Calculated properties

- Ge3Bi2Te6 [R3m], at 6 GPa: HSE06 hybrid DFT average DOS within approximately ±0.4 eV of the Fermi level 0.189 states/eV per atom
- CdMgS4SnZn [I-4, #82]: PET-OMAD-S (machine-learned potential) (remark: without LO-TO splitting) highest phonon wavenumber at q = 0 (without LO–TO splitting) 324 1/cm
- BaNiO8S2 [R-3, #148]: GGA-PBEsol maximum site-projected spin moment 1.623 μB, median photon energy of the optical transitions 10.54 eV
- tantalum molybdenum carbide (Ta2Mo4C3) [C2/m, #12], 50% unlike-species pairs, C2/m ordering: GGA-PBEsol average DOS within approximately ±0.2 eV of the Fermi level 0.418 states/eV per atom
- Rb2NaCoH6 [P-3m1], +3.6% shear strain between [0001] and [1-100]: mBJ E_onset (α = 10 μm⁻¹) 5.802 eV, reflectivity at 589 nm 4.674 %, refractive index n (λ = 589 nm) 1.552, extinction coefficient at 589 nm 0.000, refractive index n (λ = 193 nm) 1.668, extinction coefficient at 193 nm 1.691
- AsInSeZn [R3m, #160], +4.5% isotropic strain within the (0001) plane: r2SCAN meta-GGA volume 27.5 Å³ per atom
- thulium lead germanide (Tm3PbGe) [Pm-3m, #221]: PET-OMat-S (machine-learned potential) (remark: without LO-TO splitting) highest phonon wavenumber at q = 0 (without LO–TO splitting) 258 1/cm
- WGeO4 [P4/mmm]: r2SCAN meta-GGA average DOS within approximately ±0.2 eV of the Fermi level 0.552 states/eV per atom
- Y2SiO5 [Pnma]: GGA-PBEsol m_e* 0.51 m0
- Hg7S2Te5 [R3m, #160], P = 2 GPa: PET-OMAD-S (machine-learned potential) volume 30.6 Å³ per atom
- C8H6BrN3O2 [P-1, #2], P = 4 GPa: DFT-LDA calculated band gap 2.35 eV
- Pd5Ag2Te [I4mm], -2.4% uniaxial strain along [001]: GGA-PBEsol average DOS within approximately ±0.2 eV of the Fermi level 0.454 states/eV per atom, energy difference ΔE with respect to the unstrained lattice 2.547 meV atom⁻¹, uniaxial stress (tension positive) -2.256 GPa
- sodium neptunium oxide (Na5NpO6) [C2/m, #12], +2.25% biaxial strain in (100), no Poisson relaxation: r2SCAN meta-GGA energy difference ΔE with respect to the unstrained lattice 5.527 meV atom⁻¹, average of the two in-plane principal stresses (tension taken as positive) 2.903 GPa
- ZnNi5 [P-62m]: MS-PBEl magnetic moment 0.41 μB per atom
- SSe2 [C2, #5]: GLLB-SC (remark: doubtful) hole conductivity effective mass (directional harmonic mean) 0.534 m0
- cobalt aluminide [P213, #198]: WC (remark: doubtful: the average over energy may be far from the value at the Fermi level itself, and can even change the other way) average DOS within approximately ±0.2 eV of the Fermi level 0.806 states/eV per atom
- Ba2O9SnSrZr2 [P-3m1, #164]: SCAN calculated minimum direct band gap 4.676 eV
- holmium polonide [I4/mmm, #139], +1% isotropic strain within the (001) plane: HSE03 (remark: doubtful: the cells may be in different spin or electronic states, so their differences needn't come from the stated change) magnetic moment 0.01 μB per atom
- YFe intermetallic [P63/mmc, #194]: GGA-PBEsol volume 19.4 Å³ per atom
- titanium niobium germanide (TiNb2Ge2) [P4/mbm, #127]: GGA-PBEsol formation energy -0.62 eV per atom
- Cr3Fe5 intermetallic [Cmmm, #65]: revTPSS (remark: doubtful) volume 10.7 Å³ per atom
- As2F12Pd [P-1, #2]: rev-vdW-DF2 volume 13.7 Å³ per atom
- Ni3Pd3InSn intermetallic [Pm, #6], -1% isotropic strain within the (010) plane: MACE-MPA-0 (machine-learned potential) energy difference ΔE with respect to the unstrained lattice 2.111 meV atom⁻¹, average of the two in-plane principal stresses (tension taken as positive) -2.350 GPa
- Ca2CoPt3 intermetallic [C2/m, #12]: HISS magnetic moment 0.00 μB per atom